Within GGA-PBE, the strontium ruthenium silicide Sr$_2$RuSi$_3$ in Fmmm is found to have a volume of 23.5 Å3/atom.

the lithium nickel chromium fluoride LiNiCrF$_6$ in R3 was studied in r²SCAN, where its volume equals 11.0 Å3/atom.

Within r²SCAN, the Eu-Pd-Au compound EuPd$_2$Au in P4/mmm is found to have a volume of 18.6 Å3/atom.

Within GGA-PBEsol, the lithium zinc titanium oxide Li$_2$ZnTiO$_4$ in P2$_1$ is found to have a volume of 11.2 Å3/atom.

Within r²SCAN, the platinum titanium silicide Pt$_2$TiSi in Cmcm (spin-restricted) is found to have a volume of 15.0 Å3/atom.

Within r2SCAN+U, the calcium yttrium manganese oxide CaYMn$_2$O$_6$ in Pmn2$_1$ is found to have a volume of 10.8 Å3/atom.

the lanthanum magnesium phosphide La$_2$MgP$_2$ in I4/mmm was studied in r²SCAN, where its volume equals 28.2 Å3/atom.

Within r²SCAN, FeIr in Pm-3m is found to have a volume of 13.4 Å3/atom.